Computed values

[PBEsol on HSE06 geometries] α-aluminum(III) oxide, Ni interstitial, charge -1, spin 1/2, about C1 symmetry, nucleus: Ni with 3 O at 1.97 to 2.22 Å and 4 Al at 2.18 to 2.28 Å, part of the defect and with the most spin (remark: not checked against measurements; this charge is never the stable one): ⁶¹Ni quadrupole coupling constant = 21.4 MHz
[hybrid DFT (HSE06)] zinc-blende Si0.5Ge0.5, substitutional Ni on the Si site, an ordered alloy, charge -1, spin 1/2, about Cs symmetry, nucleus: Ni with 4 Ge at 2.29 to 2.35 Å, part of the defect and with the most spin (remark: not checked against measurements; not the lowest state that a search found; not HSE06's ground state): ⁶¹Ni quadrupole coupling constant = -50.5 MHz, EFG asymmetry parameter η = 0.02
[DD-PBE0 on HSE06 geometries] anatase (titanium(IV) oxide), substitutional Ni on the Ti site, charge +1, spin 1/2, about Cs symmetry, nucleus: Ni with 6 O at 1.84 to 1.88 Å, part of the defect, 1.84 Å from the atom with the most spin (remark: not checked against measurements; a lower, rearranged state exists): ⁶¹Ni quadrupole coupling constant = -10.9 MHz
[DD-PBE0 on HSE06 geometries] cubic yttrium sesquioxide [Ia-3], substitutional Ni on the Y site, charge -1, spin 1, on the Y site with 6 O at a mean 2.28 Å, about S6 symmetry, nucleus: Ni with 6 O at 2.24 Å, part of the defect and with the most spin (remark: not checked against measurements): ⁶¹Ni quadrupole coupling constant = -6.88 MHz